DFT results

At the PBEsol on HSE06 geometries level, the Cu_Zn–F_O complex in zincite (ZnO) (charge +1, spin 1/2, about Cs symmetry, nucleus: Cu with 3 O at 1.87 to 1.90 Å, part of the defect and with the most spin) (remark: not checked against measurements) shows a quadrupole coupling eQVzz/h of ⁶³Cu of 31.2 MHz.
According to DD-PBE0 on HSE06 geometries, Cu_Ti in rutile TiO2 (charge -2, spin 1/2, about C2h symmetry, nucleus: Cu with 6 O at 1.97 to 2.10 Å, part of the defect and with the most spin) (remark: not checked against measurements) has a quadrupole coupling eQVzz/h of ⁶³Cu of -117 MHz.